First-principles data

HSEsol predicts that rutile SnO2 (biaxially strained by +2.4% in the (110) plane, cell otherwise fixed) has a calculated energy band gap of 2.07 eV. When unstrained SnO2 (P42/mnm) is measured, the band gap is 3.5 eV (approximate).
r²SCAN gives ordered Sn0.625Si0.375 (space group No. 215) (remark: doubtful: the gap is so narrow that the bands may be crossed or inverted) a calculated energy band gap of 0.13 eV.
GW (G0W0@PBE) predicts that YAlPAs (space group R3m) has a calculated energy band gap of 2.00 eV.
r2SCAN+D3(BJ) gives Ga3NSe3 (space group No. 189) (under 3 GPa) a calculated energy band gap of 0.62 eV.
mBJ gives farringtonite (Mg3P2O8) a calculated energy band gap of 8.08 eV.
PBE0 predicts that Cd3ZnS3Se (space group Pm) has a calculated energy band gap of 2.95 eV.
LDA predicts that NbSiC2 (space group P3m1) (-0.8% biaxial strain in the (0001) plane) has a calculated energy band gap of 0.00 eV.
rev-vdW-DF2 predicts that orthorhombic GeS (-2% uniaxial deformation along [010]) has a calculated energy band gap of 1.08 eV. In experiments on unstrained GeS (orthorhombic, Pnma), the band gap is 1.65 eV (direct).
TPSS predicts that MgCdW2O8 (space group No. 3) has a calculated energy band gap of 3.07 eV.
B3LYP gives Cs2Rb2Cl3Br (space group No. 99) ((100) biaxial strain, ε = +0.8%) a calculated energy band gap of 6.08 eV.
LDA predicts that WSTe (space group Cm) has a calculated energy band gap of 0.86 eV.
HSE06@PBE gives BeHgZn2Te4 (space group No. 5) (biaxially strained by +2.4% in the (001) plane, cell otherwise fixed) a calculated energy band gap of 1.54 eV.